crystal & case & theory & remark & Bader atomic charge q(Si) in the electronic ground state [e] & q_Bader(Si) with the core hole (hole charge included) [e] \\
\hline
Si(100)-(2×1):H with H–Si–Si–H dimers & surface Si atom (bonded to 3 Si, and to C of the adsorbate; level with the adsorbate-free surface's top heavy atom) beside the adsorbed product of the step Si-H* + CoCp2 → Si-C5H5* + CoH(C5H5), adsorption density 0.85 nm⁻² & r²SCAN on r²SCAN+rVV10 geometries & the product may have lower forms & 0.69 & -0.74 \\